r2SCAN+rVV10 predicts that Ba5 La3 Sb6 [P2<sub>1</sub>] has a bulk modulus of 39 GPa.
LDA gives Al2 Ge2 Re1 W1 [P4mm] a G of 149 GPa and a modulus of elasticity in tension of 359 GPa.
r2SCANh predicts that Bi4GaGe4O14(AsO4) [P-1] has an atomic volume of 15 Å3/atom.
r2SCANh gives Ca7 O48 Pt1 Ta16 [I4/mmm] a net magnetic moment μ of 0.0 μB per atom.